Calculated properties

Crystal  Space group  Case  Method  Magnetic moment of Cr at the site nearest the fault plane [Bohr magnetons]  Magnetic moment of Cr far from the fault [Bohr magnetons]
Al3Sc  Pm-3m, No. 221  chromium on the aluminum sublattice at an SISF on (111), with a shift of 1/3[-1-12]  DFT-r2SCAN  3.46  3.56